First-principles data

SrCaTe6 (P-4)
functional: r²SCAN+SOC
directionally averaged hole effective mass (harmonic mean): 0.860 m_e

RbPI6 (C2/m)
functional: DFT-HSE06
DOS within ~0.2 eV of E_F: 0.239 states/eV per atom

SnGeO4 (I-4m2), +2% biaxial strain in the (001) plane
functional: rigid-ion Morse (force field)
strain-induced change in total energy: 9.908 meV atom⁻¹
avg. in-plane stress (+ = tension): 6.645 GPa

TiNbGaC (P63mc)
functional: r²SCAN+SOC
ΔH_f: -0.79 eV per atom

LiInS2 (P3m1)
functional: DFT (LDA)
directionally averaged hole effective mass (harmonic mean): 0.636 m_e

TiCo3B (Pm-3m), using the ZrCo3B cell parameters
functional: BEEF-vdW
DOS within ~0.2 eV of E_F: 0.380 states/eV per atom
highest spin magnetic moment among all atomic sites: 0.000 μB

ZnIn2SnN4 (I-4)
functional: DFT-HSE06
calculated minimum direct band gap: 0.803 eV

Ge2N2O (Cc)
functional: r²SCAN+D3(BJ)-ATM
calculated E_g: 3.26 eV

MgZn4Te5 (I-4m2)
functional: PET-MAD-S 1.6 (machine-learned potential)
minimum optical phonon frequency ω_min at the Γ point (imaginary modes negative): 39.12 cm⁻¹
mean κ_lat (T = 300 K): 18.09 W m-1 K-1
phonon thermal conductivity perpendicular to the c-axis at 300 K: 21.09 W m-1 K-1
isotropic average of the lattice thermal conductivity tensor at 300 K in the absence of isotopic disorder: 18.81 W m-1 K-1

AgSn (P4/nmm)
functional: r²SCAN-L
remark: doubtful: it relaxed to a cell whose proportions differ from the given one's by over 8%
DOS within ~0.2 eV of E_F: 0.395 states/eV per atom
mean carrier speed at the Fermi energy: 10.72 10⁵ m/s

GaB2P3 (Imm2)
functional: AM05
cell volume per atom: 14.0 Å3/atom

Al6P5As (C222)
functional: PET-OMAD-S (machine-learned potential)
minimum optical phonon frequency ω_min at the Γ point (imaginary modes negative): 103.3 cm⁻¹
mean κ_lat (T = 300 K): 38.49 W m-1 K-1
isotropic average of the lattice thermal conductivity tensor at 300 K in the absence of isotopic disorder: 38.49 W m-1 K-1